First-principles data

Q: What does WC give for a substitutional Sn impurity at the As site in RbK2Cu3As2 (R-3m, no. 166) (1 in 8) (remark: doubtful)?
A: The net spin moment of the cell is 0.391 μB and the largest spin moment on one atom is 0.136 μB.

Q: What does TASK give for a neutral N-on-Br antisite in Ba2CN2BrI (Cm) (28-atom cell)?
A: The net spin moment of the cell is 1.998 μB.

Task: estimate the r2SCAN+rVV10 result for As substituting for S in α-YSF (P4/nmm) (1 in 8).
Answer: net spin moment of the cell 1 μB and largest spin moment on one atom 0.496 μB

Q: What does DFT (PBEsol) give for Sn substituting for B (site 1 of 2) in MnB4O7 (Cmcm) (1 in 16)?
A: The net spin moment of the cell is 19 μB and the largest spin moment on one atom is 4.476 μB.

Task: estimate the TM result for a substitutional Na impurity at the Ge site in α-PbO2-type GeO2 (1 in 16).
Answer: net spin moment of the cell 3 μB and largest spin moment on one atom 0.480 μB

Q: What does DFT (PBEsol) give for a substitutional Pt impurity at the P site in chalcopyrite-type CuPN2 (6.25% Pt)?
A: The net spin moment of the cell is 0.999 μB and the largest spin moment on one atom is 0.228 μB.

Q: What does r2SCAN meta-GGA give for neutral F in an interstitial position in CeTi2O6 (P-31m, no. 162) (27-atom cell)?
A: The net spin moment of the cell is 1 μB and the largest spin moment on one atom is 0.461 μB.

Q: What does MS2 give for a substitutional Sb impurity at the Si site (site 3 of 4) in SnSi2N4 (Pm, no. 6) (1 in 8)?
A: The net spin moment of the cell is 1 μB and the largest spin moment on one atom is 0.315 μB.

Q: What does LDA+U give for a substitutional Rb impurity at the K site (12-fold site) in K3CrO8 (I-42m, no. 121) (1 in 6)?
A: The net spin moment of the cell is 2 μB and the largest spin moment on one atom is 1.242 μB.

Task: estimate the OFR2 result for a substitutional Lu impurity at the Ba site in Ba2LaRuO6 (R-3, no. 148) (1 in 6) (remark: not the ground state).
Answer: net spin moment of the cell 8 μB and largest spin moment on one atom 1.838 μB

Task: estimate the r2SCAN meta-GGA result for a substitutional H impurity at the O site (site 1 of 3) in eta-UO3 (1 in 24).
Answer: net spin moment of the cell 1 μB and largest spin moment on one atom 0.804 μB

Task: estimate the r2SCAN+D3(BJ)-ATM result for a substitutional Tl impurity at the Hg site in Ag2HgSnS2Te2 (C2, no. 5) (1 in 4) (remark: doubtful).
Answer: net spin moment of the cell 0.110 μB and largest spin moment on one atom 0.018 μB

Q: What does rVV10 give for Mn substituting for Mo in alpha-MoO3 (Pnma) (25% Mn)?
A: The net spin moment of the cell is 1 μB and the largest spin moment on one atom is 0.730 μB.

Task: estimate the r2SCAN meta-GGA result for Cd substituting for Ti in MnTiVSe4 (P1) (1 in 4).
Answer: net spin moment of the cell 0.006 μB and largest spin moment on one atom 4.418 μB

Task: estimate the r2SCAN+D3(BJ) result for a neutral B self-interstitial in Sr2H3B5O11 (C2, no. 5) (42-atom cell).
Answer: net spin moment of the cell 1 μB and largest spin moment on one atom 0.174 μB

Task: estimate the r2SCAN+rVV10 result for a substitutional Hf impurity at the Sb site in SbFeO2F2 (C2/c, no. 15) (1 in 6) (remark: doubtful).
Answer: net spin moment of the cell 0.001 μB and largest spin moment on one atom 4.063 μB